Computed values

MoSeTe in No. 164, As_Se, 1 of 8 replaced / rev-vdW-DF2 / calculated HOMO-LUMO gap 0.000 eV
Al6C3N2 in No. 166 / PBEsol / calculated HOMO-LUMO gap 0.000 eV
HfGeZrTiO8 in No. 6, N_O (next to 1 Hf and 2 Ti), dopant: N, 6.25% / LAK / calculated HOMO-LUMO gap 1.520 eV
Li4ZnCd3As4 in No. 215 / LDA / calculated HOMO-LUMO gap 0.000 eV
In2Ga8As5Sb5 in No. 1 / PBE+D3(BJ) / calculated HOMO-LUMO gap 0.025 eV
InAlO3 in No. 155, Sn_In, dopant: Sn, 25% / r2SCAN / calculated HOMO-LUMO gap 0.000 eV
ZnGeN2 in No. 156, Bi_Zn, dopant: Bi, 25% / PBE+D3(BJ) / calculated HOMO-LUMO gap 0.000 eV
Si3Ge2Sn in P3m1, Mg substituting for Sn, 1 in 4 / LDA / calculated HOMO-LUMO gap 0.000 eV
W2S3Se in Pmm2, Sb substituting for W (site 1 of 4), 25% Sb / PBE+D3(BJ) / calculated HOMO-LUMO gap 0.000 eV
Ga2S2Te in No. 109, Pb_Ga, 1 of 12 replaced / PBE0 / calculated HOMO-LUMO gap 1.379 eV / M_tot per cell 1 μ_B / maximum site-projected spin moment 0.299 μ_B
Ge3Si2 in No. 8, B_Si (next to 3 Ge and 1 Si), dopant: B, 25% / r2SCAN / calculated HOMO-LUMO gap 0.000 eV / calculated largest gap near EF 0.208 eV [measured: Si0.4Ge0.6 (alloy, amorphous): optical gap 1.53 eV (film, hydrogenated (about 10 at.% H), E04 gap (absorption 10^4 cm-1), photothermal deflection spectroscopy)]
Ge3Si3N8 in Pm, C substituting for N (site 1 of 8), 6.25% C / HSE06@PBE / calculated HOMO-LUMO gap 1.833 eV / M_tot per cell 1 μ_B / maximum site-projected spin moment 0.233 μ_B